Computed values

We ran DFT-PBE on orthorhombic CsFeSe₂ (Immm) (spins ferromagnetic) and found that its net magnetic moment μ is 0.74 μB/atom.